Calculated properties

ZrCpCl3_ads + AlH3_ads → ZrCpCl2_ads + AlH3Cl_ads on Al-terminated D0_23-ZrAl3(110) was studied in rev-vdW-DF2 (remark: the saddle is mainly another motion than the bond's breaking; further bonds break past the saddle), where its Zr–Cl distance in the transition state, breaking bond equals 2.77 Å, its transition-state Cl–Al distance for the bond being formed equals 2.90 Å, its magnitude of the imaginary vibrational wavenumber at the saddle point, slab kept rigid equals 188 cm-1, its net Bader charge of the adsorbate at the transition state equals -2.12 e and its zero-point energy contribution to the forward activation barrier equals -0.04 eV.